r2SCAN meta-GGA gives ZnTl2SnAs4 in No. 121 a formation energy of -0.09 eV/atom.

MS2 predicts that SrCaO4 in P2/c (remark: doubtful: it includes the strain energy of another functional's geometry) has a formation energy of -2.13 eV/atom.

DFT (PBEsol) gives AgAlS2 in No. 156 a formation energy of -0.74 eV/atom.

DFT-LDA predicts that Zr3SnO8 in No. 215 has a formation energy of -3.37 eV/atom.

PET-OMat-S (machine-learned potential) predicts that CdSnS2 in No. 123 (remark: doubtful: it includes the strain energy of another functional's geometry) has a formation energy of -0.44 eV/atom.

HSE06 hybrid DFT predicts that GdGaO3 in No. 161 has a formation energy of -2.73 eV/atom.

r2SCAN meta-GGA gives Ta2WMo2C5 in No. 156 a formation energy of -0.24 eV/atom.

DFT (PBEsol) predicts that La2Pd2Ge in No. 71 has a formation energy of -0.87 eV/atom.